Computed values

A gain peak (mostly the Ir-H stretch of IrH bonded to 9 Ir) in the infrared difference spectrum (after less before, reacting groups only, field normal to the surface, 20 cm-1 line width) of the step H2O → OH* + H* (H2O dissociates at a bond to H) on bare Ir(111) (1.0 nm² cell) was studied in r2SCAN+rVV10 (remark: not checked against measurements; the product may have lower forms), where its height-matched single-line IR intensity gained per simulation cell equals 4.5 km/mol.
Within r2SCAN+rVV10, a gain peak (mostly the Ge-H stretch of GeH bonded to three Si) in the infrared difference spectrum (after less before, reacting groups only, field normal to the surface, 20 cm-1 line width) of the step Si-H* + Hf(NEtMe)4 → Si-Hf(NEtMe)3* + HNEtMe on Si0.5Ge0.5(100)-(2×1), with one H on each dimer atom (1.2 nm² cell) (remark: not checked against measurements; one random arrangement of the alloy; the product may have lower forms) is found to have a height-matched single-line IR intensity gained per simulation cell of 29 km/mol.
Within r2SCAN+rVV10, a gain peak (mostly the antisymmetric C-H stretch of CH3 bonded to C) in the infrared difference spectrum (after less before, reacting groups only, field normal to the surface, 20 cm-1 line width) of the step O-H* + Ru(EtCp)2 → O-Ru(EtCp)* + EtCpH on hydroxylated α-Al2O3(0001), with 15.3 bridging OH per nm² (1.4 nm² cell) (remark: not checked against measurements; the product may have lower forms) is found to have a height-matched single-line IR intensity gained per simulation cell of 10 km/mol.
A gain peak (mostly the Si-H stretch of SiH bonded to three Si) in the infrared difference spectrum (after less before, reacting groups only, field normal to the surface, 20 cm-1 line width) of the step SiH3CH3(g) → SiH3* + CH3* (at two bonded surface atoms (bare Si and bare Si)) on Si(110) covered with hydrogen except at the reacting site (supercell cross-section 1.3 nm²) was studied in r2SCAN+rVV10 (remark: not checked against measurements; the product may have lower forms), where its height-matched single-line IR intensity gained per simulation cell equals 5.2 km/mol.
A gain peak (mostly the antisymmetric N-C stretch of CH3 bonded to N) in the infrared difference spectrum (after less before, reacting groups only, field normal to the surface, 20 cm-1 line width) of the step O-H* + Hf(NMe2)4 → O-Hf(NMe2)3* + HNMe2 on hydroxylated MgO(111), with 13.1 bridging OH per nm² (0.9 nm² cell) was studied in r2SCAN+rVV10 (remark: not checked against measurements; the product may have lower forms), where its height-matched single-line IR intensity gained per simulation cell equals 11 km/mol.
A gain peak (mostly the O-H stretch of OH bonded to Ga and In) in the infrared difference spectrum (after less before, reacting groups only, field normal to the surface, 20 cm-1 line width) of the step O-H* + O-AlCl2* → (O)2AlCl* + HCl (earlier: AlCl3 monomer binds at O-H and loses Cl as HCl) on amorphous InGaZnO4 with a surface OH density of 6.9 nm⁻² (supercell cross-section 1.2 nm²) was studied in r2SCAN+rVV10 (remark: not checked against measurements; one small patch, and a learned potential made the glass; other bonds also changed, which the equation doesn't show; the product may have lower forms), where its height-matched single-line IR intensity gained per simulation cell equals 11 km/mol.
A gain peak (mostly the symmetric C-H stretch of CH3 bonded to Si) in the infrared difference spectrum (after less before, reacting groups only, field normal to the surface, 20 cm-1 line width) of the step SiMe3* → SiMe2* + Me* (earlier: SiMe3(NMe2) dissociates at its bond to NMe2) on bare Al(111) (1.1 nm² cell) was studied in r2SCAN+rVV10 (remark: not checked against measurements; the product may have lower forms), where its height-matched single-line IR intensity gained per simulation cell equals 21 km/mol.